LAK on r2SCAN geometries run on Cl-doped ZnSe (F-43m, 6.9×10²⁰ cm⁻³, 3.12% of Se sites substituted), neutral dopants in a periodic supercell, undoped r2SCAN lattice parameters, without SOC (remark: not checked against measurements) finished: folding-corrected band slope dE/dk at the Fermi surface relative to the undoped band's = 0.96, fraction of spectral weight remaining in the unfolded band at the Fermi surface (FS) = 85 %, Cl band character at EF = 3.5 %, pre-doping band weight on the replaced atom at EF = 1.7 %